{"formula": "trigonal VNbCSn", "sg": "P-3m1", "case": "neutral vacant carbon site (Va_C) (next to 6 Nb), pure-element reservoirs, 32-atom supercell", "xc": "r2SCAN+SOC", "remark": "doubtful", "formation enthalpy [eV]": 2.04}
{"formula": "InGa2Al3Sb4P2", "sg": "P1", "xc": "vdW-DF2", "remark": "doubtful: it includes the strain energy of another functional's geometry", "enthalpy of formation [eV per atom]": -0.24}
{"formula": "CaScZnGa", "case": "(110) slab, roughly 7 angstroms thick", "xc": "DFT-r2SCAN", "electron work function [eV]": 3.60}
{"formula": "monoclinic In2Ga2As3Sb(010) surface", "sg": "Cm", "case": "6.3 Å thick film", "xc": "DFT-PBEsol", "electron affinity [eV]": 4.70}